Simulation summary

With r²SCAN0, we obtain for LuScZr2O7 (Imma) a calculated band gap of 4.60 eV.
With HSE03, we obtain for O4 Te3 (Pmmm) (pressurized to 8 GPa) a calculated band gap of 0.44 eV.
Calculations on ordered Cd0.5Zn0.5Ga2O4 (C2/m) with HSE06@PBE yield a calculated minimum vertical band gap of 2.329 eV.
With DFT (PBEsol), we obtain for Al5 In1 Sb6 (Pmm2) a mean atomic volume of 30.0 Å³ per atom.